DFT results

With transition-state theory on rev-vdW-DF2//r2SCAN+rVV10 (no better than guessing on published processes), we obtain for the initial uptake of tetrakis(dimethylamido)hafnium after the inhibitor butanal (100 Pa; a layer with a one-molecule gap in each cell wherever it stays) on W(110) (bare) versus the hydroxylated monoclinic ZrO₂(1̄11) surface (4.5 bridging OH groups per nm²) (precursor pressure of 10 Pa) (remark: this method missed its lab check on sticking probabilities; first steps on ideal surfaces, not a film's selectivity; this approach missed its lab check on selectivity; uptake on W(110) may be too high; uptake on ZrO2 is rough) a log10 of the W(110)/ZrO₂ uptake rate ratio at 150 °C of -7.2, a log10 of the W(110)/ZrO₂ uptake rate ratio at 250 °C of -7.9 and a log10 of the W(110)/ZrO₂ uptake rate ratio at 350 °C of -8.3.
Calculations on the reaction H* + H* → H2(g) (recombinative desorption) at facing atoms of two dimer rows (Si-H and Ge-H) on otherwise clean Si(001)-(2×1) surface (2.36 nm² surface cell) with HSE06-D3(BJ)//r2SCAN+rVV10 (remark: not checked against measurements; a bare dimer is flat rather than buckled in some state; a state with two lone dangling bonds may have a lower, spin-polarized form; includes a rearrangement after desorption; its electronic state is in doubt) yield a desorption energy of the volatile product of -0.45 eV.
Calculations on the gas-phase ion-pair formation e⁻ + CuH(acac) → Cu(acac)⁺ + H⁻ + e⁻ (acac: acetylacetonato) with PBE0-D3(BJ)//ωB97X-D3(BJ) (remark: not checked against measurements) yield a thermochemical onset at 0 K of 8.84 eV.
With B2GP-PLYP-D3(BJ)//ωB97X-D3(BJ), we obtain for the gas-phase dissociative electron attachment e⁻ + HfCpH → HfCp + H⁻ (remark: not checked against measurements; a ground state's spin is unsure; a structure keeps a stray imaginary mode; spin-contaminated) a thermochemical onset at 0 K of 2.52 eV.
With transition-state theory on rev-vdW-DF2//r2SCAN+rVV10, we obtain for the etch step (*Si)GeHF2 → *SiH + GeF2(g) (GeF2 leaving) on Si(111):H with one H per top Si (1.15 nm² surface cell) (remark: r2SCAN+rVV10 missed its lab check on barriers) a log10 of the first-order rate constant k (s⁻¹) for crossing the barrier at 25 °C of -15.1, a log10 of the first-order rate constant k (s⁻¹) for crossing the barrier at 250 °C of -3.1 and a log10 of the first-order rate constant k (s⁻¹) for crossing the barrier at 600 °C of 3.3.
With harmonic transition-state theory on rev-vdW-DF2, we obtain for the elementary step Al(C₂H₅)Br* → Al(C₂H₅)* + Br* at the Al/Sc-terminated (111) surface of Al₃Sc (remark: this method missed its lab check on barriers) a log10(k1/s⁻¹), forward step, T = 200 °C of 11.4, a log10(k1/s⁻¹), forward step, T = 300 °C of 11.6, a log10(k1/s⁻¹), forward step, T = 400 °C of 11.7 and a base-10 logarithm of the per-site reverse rate constant in s⁻¹ at 300 °C and unit coverages of 11.1.
Calculations on an ordered monolayer of the sulfonic acid C10H5F17O3S (R-SO3H → RSO3* + H*, R = 1H,1H,2H,2H-perfluorodecyl, H* on a surface anion) on clean Cu₂O(111) surface (coverage 3.23 molecules nm⁻², 1 per surface cell) with optB88-vdW on rev-vdW-DF2 geometries (remark: this kind of calculation missed its lab check; such changes were mostly too negative; a non-stoichiometric surface may be more stable; includes a rearrangement of the surface) yield a work function change upon coating (vacuum level shift, no band bending) of 0.43 eV.
With HISS, we obtain for interstitial H in amorphous In-Ga-Zn oxide (In:Ga:Zn = 2:1:2) (161-atom sample no. 2, Fermi level at the conduction band minimum, against ½H2) (remark: a learned potential made the glass; not checked against measurements) a formation energy at the most stable site in charge state +1 of -1.22 eV and a lowest formation energy over sites at charge -1, considering only hydride configurations at -1 of 0.31 eV.